Calculated properties

## alpha-quartz silica (space group #154), pair made of a Zr-on-Si substitution and an interstitial H atom, charge state -1, C1 symmetry
RPBE at r2SCAN's lattice results
H-Si bond distance at the defect in the 72-site cell with one k-point: 1.685 Å